Computed values

[r2SCAN+rVV10] triclinic KC4O3SF9 in No. 2: per-atom electron population of the occupied K(3p) states = 6.0, occupied K 3p band centre relative to the VBM = -10.62 eV, per-atom electron population of the occupied C(2p) states = 1.7, occupied C 2p band centre relative to the VBM = -7.60 eV, per-atom electron population of the occupied O(2p) states = 4.9, occupied O 2p band centre relative to the VBM = -2.43 eV
[r2SCAN+rVV10] monoclinic Ca3PdSb3 in No. 12: per-atom electron population of the occupied Pd(4d) states = 9.5, EF-referenced center of mass of the occupied Pd 4d partial DOS = -3.20 eV, per-atom electron population of the occupied Sb(5s) states = 1.7, EF-referenced center of mass of the occupied Sb 5s partial DOS = -9.60 eV, per-atom electron population of the occupied Sb(5p) states = 4.3, EF-referenced center of mass of the occupied Sb 5p partial DOS = -2.76 eV
[r2SCAN+rVV10] triclinic ZnInGaSe3S in No. 1: per-atom electron population of the occupied Zn(3d) states = 10, occupied Zn 3d band centre relative to the VBM = -6.24 eV, per-atom electron population of the occupied In(5s) states = 1.0, occupied In 5s band centre relative to the VBM = -5.92 eV, per-atom electron population of the occupied In(5p) states = 1.6, per-atom electron population of the occupied Ga(4s) states = 1.0
[r2SCAN] Sc8Fe2In in Imm2: per-atom electron population of the occupied Sc(3d) states = 1.9, EF-referenced center of mass of the occupied Sc 3d partial DOS = -1.16 eV, per-atom electron population of the occupied Fe(3d) states = 6.9, EF-referenced center of mass of the occupied Fe 3d partial DOS = -1.79 eV, per-atom electron population of the occupied In(5s) states = 1.3, EF-referenced center of mass of the occupied In 5s partial DOS = -6.17 eV